Calculations on SrAuZn₃ [No. 107] with DFT (r2SCAN) yield an Au-site Vzz of -9.26 ×10²¹ V/m² and an asymmetry parameter η of the Au EFG tensor of 0.00. Calculations on BaCa₃Ir [No. 194] with DFT (r2SCAN) yield a Ba-site Vzz of -0.51 ×10²¹ V/m², an asymmetry parameter η of the Ba EFG tensor of 0.00, a magnitude of CQ(Ba) of 2.93 MHz, a highest-frequency Ba NQR line of 1.46 MHz and an asymmetry parameter η of the Ca EFG tensor of 0.54. Calculations on Ce₆Os₂Pb [No. 12] with DFT (r2SCAN) yield an Os-site Vzz of 43.6 ×10²¹ V/m², an asymmetry parameter η of the Os EFG tensor of 0.08, a magnitude of CQ(Os) of 906 MHz, a highest-frequency Os NQR line of 453 MHz and an asymmetry parameter η of the Pb EFG tensor of 0.42. With r2SCAN+rVV10, we obtain for LiHg₂GaCl₄ [No. 70] a Hg-site Vzz of 1.23 ×10²¹ V/m² and an asymmetry parameter η of the Hg EFG tensor of 0.57. With r2SCAN+rVV10, we obtain for Sr₈PtGa₂ [No. 12] a Pt-site Vzz of -7.06 ×10²¹ V/m², an asymmetry parameter η of the Pt EFG tensor of 0.34, a Ga-site Vzz of 3.12 ×10²¹ V/m², an asymmetry parameter η of the Ga EFG tensor of 0.25, a magnitude of CQ(Ga) of 12.9 MHz and a highest-frequency Ga NQR line of 6.51 MHz. Calculations on CaIrIn₄ [No. 51] with DFT (r2SCAN) yield an Ir-site Vzz of -1.21 ×10²¹ V/m² and an asymmetry parameter η of the Ir EFG tensor of 0.43. Calculations on Sr2Rh4AuSb3 [P-4m2] with DFT (r2SCAN) yield an Au-site Vzz of 4.44 ×10²¹ V/m² and an asymmetry parameter η of the Au EFG tensor of 0.00. Calculations on WCrRuPt [Pmmm] with DFT (r2SCAN) yield a Ru-site Vzz of 1.76 ×10²¹ V/m², a magnitude of CQ(Ru) of 19.6 MHz, a highest-frequency Ru NQR line of 5.71 MHz, a Pt-site Vzz of -7.51 ×10²¹ V/m² and an asymmetry parameter η of the Pt EFG tensor of 0.19. Calculations on RbAuS₃ [No. 15] with r2SCAN+rVV10 yield an Au-site Vzz of -55.8 ×10²¹ V/m² and an asymmetry parameter η of the Au EFG tensor of 0.09. Calculations on SrIrGe₃ [No. 107] with DFT (r2SCAN) yield an Ir-site Vzz of -1.30 ×10²¹ V/m² and an asymmetry parameter η of the Ir EFG tensor of 0.00. With DFT (r2SCAN), we obtain for Ca2Pt3Ga [R-3m] a Pt-site Vzz of -25.1 ×10²¹ V/m² and an asymmetry parameter η of the Pt EFG tensor of 0.72. With DFT (r2SCAN), we obtain for Pd₄AuAl [No. 65] an Au-site Vzz of -10.2 ×10²¹ V/m², an asymmetry parameter η of the Au EFG tensor of 0.07, a magnitude of CQ(Au) of 135 MHz and a highest-frequency Au NQR line of 67.4 MHz. Calculations on Y₃Ir₂Pd [No. 123] with DFT (r2SCAN) yield an Ir-site Vzz of 3.36 ×10²¹ V/m², an asymmetry parameter η of the Ir EFG tensor of 0.00, a magnitude of CQ(Ir) of 66.4 MHz and a highest-frequency Ir NQR line of 33.2 MHz. Calculations on Ba₃Pt₈Au [No. 160] with DFT (r2SCAN) yield an Au-site Vzz of -3.08 ×10²¹ V/m², an asymmetry parameter η of the Au EFG tensor of 0.00, a magnitude of CQ(Au) of 40.7 MHz and a highest-frequency Au NQR line of 20.4 MHz. With DFT (r2SCAN), we obtain for YPt2Al3 [P6/mmm] a Pt-site Vzz of -12.7 ×10²¹ V/m² and an asymmetry parameter η of the Pt EFG tensor of 0.40. Calculations on Hf₂Ni₂Ir₄B [No. 139] with DFT (r2SCAN) yield an Ir-site Vzz of 14.3 ×10²¹ V/m², an asymmetry parameter η of the Ir EFG tensor of 0.58, a magnitude of CQ(Ir) of 282 MHz and a highest-frequency Ir NQR line of 149 MHz. With DFT (r2SCAN), we obtain for V6Mn5Ir [Immm] an Ir-site Vzz of -1.87 ×10²¹ V/m², an asymmetry parameter η of the Ir EFG tensor of 0.95, a magnitude of CQ(Ir) of 36.9 MHz and a highest-frequency Ir NQR line of 21.0 MHz. Calculations on Mn₂Pd₉Au [No. 123] with DFT (r2SCAN) yield an Au-site Vzz of 1.73 ×10²¹ V/m² and an asymmetry parameter η of the Au EFG tensor of 0.00. Calculations on TaVIrPt [No. 47] with DFT (r2SCAN) yield a Pt-site Vzz of -5.44 ×10²¹ V/m² and an asymmetry parameter η of the Pt EFG tensor of 0.77. With DFT (r2SCAN), we obtain for Th₂IrAs₂ [No. 194] a Th-site Vzz of -1.38 ×10²¹ V/m², a magnitude of CQ(Th) of 104 MHz, a highest-frequency Th NQR line of 31.1 MHz, an Ir-site Vzz of 33.1 ×10²¹ V/m² and an asymmetry parameter η of the Ir EFG tensor of 0.00. Calculations on AuScSnTe₃ [No. 63] with r2SCAN+rVV10 yield an Au-site Vzz of 2.64 ×10²¹ V/m², an asymmetry parameter η of the Au EFG tensor of 0.58, a magnitude of CQ(Au) of 34.9 MHz and a highest-frequency Au NQR line of 18.4 MHz. With DFT (r2SCAN), we obtain for KAu₄In₂ [No. 140] an Au-site Vzz of -18.0 ×10²¹ V/m² and an asymmetry parameter η of the Au EFG tensor of 0.96. Calculations on Sr₃NiIrO₆ [No. 167] with r2SCAN+U yield an Ir-site Vzz of -25.7 ×10²¹ V/m², an asymmetry parameter η of the Ir EFG tensor of 0.37, a magnitude of CQ(Ir) of 506 MHz and a highest-frequency Ir NQR line of 259 MHz. With DFT (r2SCAN), we obtain for CoIrSi [P4/nmm] an Ir-site Vzz of -16.5 ×10²¹ V/m² and an asymmetry parameter η of the Ir EFG tensor of 0.00.